Compound	Symmetry	System	Functional	Remark	Result
(112̄0) PtFeO₂ surface	R3̄m	slab thickness = 6.9 Å	WC	-	density of states N(E) averaged over approximately E_F ± 0.2 eV 0.883 states/eV per atom; spin polarization around the Fermi energy -10.32 %; largest local magnetic moment (spin contribution) 3.441 μB
SrCaSn₂O₆	Pmn2₁	substitutional N on the O site (N_{O}) (site 4 of 4), 1 of 24 replaced	WC	doubtful: it includes the strain energy of another functional's geometry	substitution energy 4.75 eV